Simulation summary

Crystal & Symmetry & Theory & Remark & Total magnetic moment per atom [Bohr magnetons per atom] \\
\hline
AgGdGe & P-62m, no. 189 & r²SCAN+rVV10 & in its own antiferromagnetic order & 0.00 \\
rubidium tetrachlorocuprate (Rb$_2$CuCl$_4$) & Cmce, no. 64 & LAK & - & 0.14 \\